DFT results

formula & case & theory & remark & nuclear quadrupole coupling constant C_Q of ¹⁷O [MHz] \\
\hline
amorphous InGaZnO4 cooled from the melt at 270 K/ps & O atom (bonded to 1 In and 2 Ga at 1.84 to 2.23 Å), pristine, quenched model 1 & r2SCAN with semicore states & such values missed their lab check; a learned potential made the glass & 4.82 \\